formula & symmetry & theory & magnetic moment [μB per atom] \\
\hline
Sr3PtTe4 & P21/m & r²SCAN & 0.0 \\
triclinic Nb2VO5 & P1, triclinic & r2SCAN+U & 0.0 \\